Simulation summary

| Crystal | System | Theory | TS Ta···Br distance (bond cleavage) [Å] | Magnitude of the imaginary vibrational wavenumber at the saddle point, slab kept rigid [cm-1] | net Bader charge of the adsorbate at the transition state [e] | ΔZPE‡ (forward) [eV] |
|---|---|---|---|---|---|---|
| TaBr* to Ta* + Br* step over Al-terminated Al<sub>3</sub>Ta(110) pre-covered by I at 2.9 per nm² | slab cell with a surface area of 1.4 nm² | rev-vdW-DF2 | 3.48 | 33 | -0.38 | -0.01 |